reaction RhCl3* → RhCl2* + Cl* on Si-terminated MnP-type RhSi(011) (axes b < a < c) precovered with 15.2 H per nm², 1.58 nm² cell by harmonic transition-state theory on rev-vdW-DF2 (remark: this method missed its lab check on clean surfaces' barriers; the saddle has no imaginary mode on a rigid slab; may be too fast, as any rise to the separated fragments isn't counted) → log10 of the reactive sticking coefficient at 300 °C, neglecting site blocking by the layer 0.0
gaseous YEt2(OH), name: diethyl(hydroxo)yttrium by ωB97X-D3(BJ) → distance between the central Y atom and a coordinating C atom 2.337 Å, Y–O separation 2.029 Å, C–Y–C angle 116 °, bond angle ∠(C–Y–O) 120 °
gaseous ZnF(OH), name: fluoro(hydroxo)zinc by binary-encounter-Bethe (BEB) theory on G0W0 levels//ωB97X-D3(BJ) (remark: not checked against measurements) → total EI cross section (100 eV) 6.11 Å², total EI cross section (200 eV) 5.74 Å², total EI cross section (500 eV) 4.00 Å², total EI cross section (1000 eV) 2.64 Å²
bare Cu2O (111) substrate, I atom (bonded to Cu of the surface) of reacted SiH2I2 (split into H2ISi (on Cu and O) and I (on Cu)), coverage 0.81 per nm² by r2SCAN+rVV10 (remark: another termination may be more stable; the surface is metastable, as it has a lower form; includes a rearrangement of the slab; other products may be lower) → interatomic distance of the I-Cu bond (adsorbate to substrate) 2.41 Å, height along the surface normal, measured from the adsorbate-free slab's topmost heavy atom 1.7 Å
missing gallium atom with added H near the interface of amorphous HfO2 on amorphous InGaZnO4, 1.0 Å into the amorphous InGaZnO4 from interface 1 by HSE06 hybrid DFT (remark: one site in one model; a metastable level; the defect moves or rebonds away from this site; includes a wider rearrangement of the stack; this method missed its lab check) → defect level (-1/-2) above E_V of a-InGaZnO4 1.12 eV
zinc-blende GaAs in F-43m, Ga on As's site next to S on As's site, in its lowest form at each charge by DD-r2SCAN → relaxation volume of the defect with charge 0 1.5 Å3, minimum dE_f/dε over defect orientations for biaxial tensile strain in the (001) plane, charge state 0 -21 meV/%, maximum dE_f/dε over defect orientations for biaxial tensile strain in the (001) plane, charge state 0 2 meV/%, minimum ∂E_form/∂ε over orientations, uniaxial tension along [110] with lateral relaxation, charge state 0 -29 meV/%, strain derivative of the defect formation energy for uniaxial stress along [110] (tensile strain positive), charge state 0, maximum over defect orientations 20 meV/%
dissociation of adsorbed CH3CH2OH into adsorbed CH3CHOH and H on Mo(110) with 1.7 preadsorbed ethylbenzene molecules per nm², 1.75 nm² cell, PhEt: ethylbenzene by r2SCAN+rVV10//rev-vdW-DF2 (remark: not checked against measurements; the search may have missed a lower arrangement of the layer) → Δ_rE for separately adsorbed species -0.55 eV
amorphous In-Zn oxide (In:Zn = 1:1), Zn atom (bonded to 4 O at 1.88 to 2.04 Å), defect-free, quenched sample 7 by HSE06 on r2SCAN geometries (remark: such values missed their lab check; a learned potential made the glass) → zinc-67 quadrupolar coupling C_Q -20.6 MHz
a-In-Ga-O (cation ratio In:Ga = 2:1), O atom (bonded to 3 In and 1 Ga; 3.35 Å from the defect) at an O vacancy (charge 0; the missing O was bonded to 3 In; nearest metals In at 1.6 Å, In at 1.9 Å, In at 2.3 Å, In at 3.3 Å and In at 3.5 Å) by HSE06 on r2SCAN geometries (remark: such values missed their lab check; a learned potential made the glass) → ¹⁷O quadrupolar coupling constant C_Q -4.15 MHz
SiClI2(a) → SiClI(a) + I(a) on CoSi2(110)-Co/Si by optB88-vdW//rev-vdW-DF2 (remark: the same calculation in rev-vdW-DF2 missed its lab check; the saddle has no imaginary mode on a rigid slab) → activation barrier relative to the adsorbed reactant 0.11 eV
near-interface Si dangling bond backed by three Si, HfO2 on Si(001), 0.6 Å into the Si from interface 1, the upper (001) face of Si against HfO2, total charge 0, reaction: Si-H + H′2 → Si-H′ + HH′ by r2SCAN meta-GGA (remark: one path at one site in one model; an end point may not be fully relaxed; more than one step, with one saddle converged; the same calculation in HSE06 missed its lab check) → forward activation energy 2.19 eV, reverse activation energy 2.08 eV
a-InGaZnO (In:Ga:Zn = 2:1:3), In atom (bonded to 6 O; 3.75 Å from the defect) at interstitial H (charge -1; as a hydroxyl; nearest metals Zn at 2.3 Å, Zn at 2.4 Å, Zn at 2.5 Å, Zn at 2.6 Å and In at 2.8 Å) by LAK on r2SCAN geometries (remark: such values missed their lab check, which had only other elements; a learned potential made the glass; metals trap two of the electrons, and in HSE06 such forms are almost never as stable as charge +1; includes a lasting rearrangement of the glass) → indium-115 quadrupolar coupling C_Q -151 MHz
[Au(C2H3N3)2]⁺(aq), linear, singlet, ligand bound by 2 ring N, protonated at ring N ×2; ligand, in any protonation state: 1,2,4-triazole by ωB97M-V/SMD//B3LYP-D4 with no outer waters → Au IAO atomic charge 0.51 e, mean intrinsic atomic orbital charge per 1,2,4-triazole ligand 0.25 e, most positive H atomic charge (IAO) 0.394 e
α-cristobalite SiO2(101) surface with 4.9 single silanol groups per nm², band of the bend of OH bonded to Si (mixed with the Si-O stretch of OH bonded to Si; 2 modes per cell) at the reacting site after the step O-H* + SiH3(NiPr2) → O-SiH3* + HNiPr2, 1.6 nm² cell by rev-vdW-DF2 (remark: not checked against measurements; another conformer than in r2SCAN+rVV10; the product may have lower forms) → absolute IR intensity A per cell (E-field perpendicular to the surface) 140 km/mol
fluorinated monoclinic HfO2(-111) with a surface F density of 18.3 × 10¹⁴ cm⁻², surface Hf atom (bonded to 4 F and 4 O; 2.2 Å below the adsorbate-free surface's top heavy atom) beside intact adsorbed CF3COOH, coverage 0.76 per nm² by r2SCAN ΔSCF on r2SCAN+rVV10 geometries (remark: its lab check passed, but had no case like this; the surface is metastable, as it has a lower form; a bond of the surface opens; less sure for a transition metal in a compound) → Hf 4f7/2 CLS relative to the substrate component 0.97 eV, Hf 4f7/2 core-level shift excluding final-state screening, relative to the same line of the substrate 0.62 eV, Hf 4f7/2 core-level shift from the substrate line (final-state part only) 0.35 eV
C dangling bond (backed by three Si, a C adatom over a second-layer C) with added H near the interface of nitrided SiO2 on the polar faces of 4H-SiC, 0.4 Å into the amorphous SiO2 from interface 1, the Si face, (0001), of 4H-SiC against nitrided SiO2 by HISS (remark: one site in one model; a lower structure may be missing; the defect moves or rebonds away from this site; a nearby site is lower; a lower state of another sort isn't counted; the same calculation in HSE06 missed its lab check) → trap energy E_T − E_V for the +2/+1 transition, with E_V of 4H-SiC 0.26 eV
uncoated ZrN(100) substrate, ordered monolayer of the thiol C10H5F17S (R-SH → RS* + ½ H2, R = 1H,1H,2H,2H-perfluorodecyl), 3.18 molecules per nm², 2 per cell by BEEF-vdW on rev-vdW-DF2 geometries (remark: this kind of calculation missed its lab check; such changes were mostly too negative) → work function shift relative to the uncoated surface 2.16 eV
a-InGaZnO (In:Ga:Zn = 4:2:3), O atom (bonded to 2 In, 1 Ga and 1 Zn; 3.39 Å from the defect) at an O vacancy with one H 2.8 Å away (charge -1; as H on metal; the missing O was bonded to 3 In; the metals nearest to the vacant site are In at 1.9 Å, In at 2.0 Å, In at 2.5 Å, In at 3.1 Å and In at 3.2 Å) by LAK on r2SCAN geometries (remark: such values missed their lab check; a learned potential made the glass; metals trap two of the electrons, and in HSE06 such forms are almost never as stable as charge +1; the sign means little, as η is near 1) → ¹⁷O quadrupolar coupling constant C_Q -1.83 MHz
a-Ga-Zn-O (cation ratio Ga:Zn = 1:5), O atom (bonded to 1 Ga and 3 Zn; 3.14 Å from the defect) at an O vacancy holding two H (charge +2; as one H on metal and a hydroxyl; the missing O was bonded to 4 Zn; nearest metals Zn at 1.9 Å, Zn at 1.9 Å, Zn at 2.3 Å, Zn at 2.9 Å and Zn at 3.1 Å) by LAK on r2SCAN geometries (remark: such values missed their lab check; a learned potential made the glass) → ¹⁷O quadrupolar coupling constant C_Q -3.37 MHz
a free-standing (001) film of 6 cation layers cut from monoclinic (P21/c) ZrO2, with 3 H2O taken up on each face per 27 Å² cell by LDA on r2SCAN+rVV10 geometries (remark: not checked against measurements; sensitive to the arrangement of H) → magnitude of the vacuum-level step across the film 0.00 eV
CoAl in Pm-3m, in shear on (123) along [-1-11], other stresses relaxed by GGA-PBEsol → τ_true(γ = 42%) 12.3 GPa
tungstenite (WS2) in P63/mmc, N_{S}, 2H polytype, at the measured lattice, charge -1, C3v symmetry, local vibrational mode: the 3rd highest of 3, mostly of atoms other than the defect's N, in a phonon gap by RPBE (remark: its lab check passed, but had no case like this) → harmonic wavenumber 199 cm⁻¹
amorphous In-Ga-Zn oxide (In:Ga:Zn = 3:2:1), O atom (bonded to 2 In and 1 Ga; 3.04 Å from the defect) at an O vacancy holding one H (charge +1; as H on metal; the missing O was bonded to 1 Ga and 3 Zn; nearest metals Ga at 1.8 Å, Zn at 2.1 Å, Zn at 2.4 Å, Zn at 2.5 Å and In at 3.2 Å) by r2SCAN meta-GGA (remark: not checked against measurements; a learned potential made the glass; without the cell's charged background, about 0.2 eV higher per unit of positive charge; with the core hole its sign may differ) → O 1s XPS binding energy shift (initial-state approximation) referenced to the mean of all O sites in the defect-free film -0.21 eV, ΔE_B(O 1s, initial state) with respect to the same site in the defect-free cell -0.04 eV
rutile GeO2 in P42/mnm, Pb on Ge's site by DD-RSH-CAM (remark: a charge may not be stable; a further charge may be stable) → only stable charge state 0.00 e
MgO in Fm-3m, Ga on Mg's site next to Ga on Mg's site, charge -1, spin 1/2, about C2h symmetry by DD-PBE0 on HSE06 geometries (remark: this charge is never the stable one) → total spin population on the Ga atoms 0.52 electrons, total spin population on the Mg atoms 0.02 electrons, total spin population on the O atoms 0.46 electrons
the gas-phase ligand exchange MoF5 + SiH3N(CH3)2 → Mo(N(CH3)2)F4 + SiH3F by transition-state theory with Eckart tunneling on PW6B95-D3(BJ)//ωB97X-D3(BJ) (ωB97X-V for some structures) (remark: not checked against measurements; overstated, as the saddle lies below the reactants) → log10(k_∞/cm³ molecule⁻¹ s⁻¹) at 100 °C -9.6, log10(k_∞/cm³ molecule⁻¹ s⁻¹) at 200 °C -10.2, log10(k_∞/cm³ molecule⁻¹ s⁻¹) at 300 °C -11.1, log10(k_∞/cm³ molecule⁻¹ s⁻¹) at 400 °C -11.8
TiCl3(a) → TiCl2(a) + Cl(a) on Ti5Si3(0001)-Si/Ti by harmonic transition-state theory on r2SCAN+rVV10//rev-vdW-DF2 (remark: the same calculation in rev-vdW-DF2 missed its lab check on barriers; run without spin, with rev-vdW-DF2's change with spin added; the program warned about an electronic state) → log10 k_fwd (s⁻¹) at 200 °C 8.2, log10 k_fwd (s⁻¹) at 300 °C 8.9, log10 k_fwd (s⁻¹) at 400 °C 9.5, log10 of the reverse rate constant in s⁻¹ at 300 °C, per site at unit coverages 4.5
the gas-phase reaction Hf(N(CH3)2)3Cp + Si(NH2)4 → Hf(N(CH3)2)3(NH2) + Si(NH2)3(cyclo[CHCHCHCHCH]), second reactant: a molecular model of an amino group; surface modeled: silicon nitride by ωB97M-V//ωB97X-D3(BJ) (remark: another of the model's groups binds in the highest saddle, which may lie too low) → Eckart tunneling coefficient of the highest-lying transition state at 100 °C 1, Eckart tunneling coefficient of the highest-lying transition state at 200 °C 1, Eckart tunneling coefficient of the highest-lying transition state at 300 °C 1, Eckart tunneling coefficient of the highest-lying transition state at 400 °C 1
Ru(acac)2(CO)2 adsorbed on Al/Ru-terminated RuAl(110), acac: acetylacetonate by detailed balance with unit sticking on r2SCAN+rVV10//rev-vdW-DF2 (remark: the same calculation in rev-vdW-DF2 missed its lab check on binding energies; the slab's lower magnetic state isn't used) → log₁₀ of the desorption rate coefficient in s⁻¹ at 200 °C -17.9, log₁₀ of the desorption rate coefficient in s⁻¹ at 300 °C -10.9, log₁₀ of the desorption rate coefficient in s⁻¹ at 400 °C -6.0
cubic diamond (C), W_{C}, charge -1, 1 unpaired electron, no free-carrier scattering by PBEsol (partly with r2SCAN force constants) + T-matrix and Boltzmann transport (remark: the same calculation in r2SCAN missed its lab check on dopants that give free carriers; leaves out scattering by the defect's spin or reorientation; rough, as its electronic state depends on the k-points; rough, as its distortion may be an artifact of one k-point; the force constants are rough; sensitive to a small gap between the defect's levels) → lattice heat conductivity for 1 × 10¹⁷ defects per cubic centimetre at room temperature 2280 W m-1 K-1, lattice thermal conductivity κ_L (300 K, 1e18 defects/cm³) 2040 W m-1 K-1, phonon thermal conductivity at room temperature and a defect density of 1 × 10¹⁹ cm⁻³ 1230 W m-1 K-1, lattice thermal conductivity (LTC) with 1 × 10^20 defects/cm^3 at room temperature 345 W m-1 K-1
CH2CCH2 on the Si-terminated IrSi(011) surface (axes b < a < c) with a precoverage of 16.5 Si per nm², 1.57 nm² cell by rev-vdW-DF2 (remark: the surface itself rearranges) → minimum bond length from adsorbed-species carbon to surface silicon 1.90 Å, max. C-H bond length (adsorbate) 1.11 Å, d_max(C-C) within the adsorbate 1.51 Å
Li+B co-substituted ZnO in the zinc blende structure (cation site fractions: Li 8.33%, B 8.33%), stress-free, one quasi-random Zn40Li4B4O48 cell by r2SCAN+rVV10 (remark: the same calculation in HSE06 missed its lab check) → computed energy gap (counting any defect levels) 1.53 eV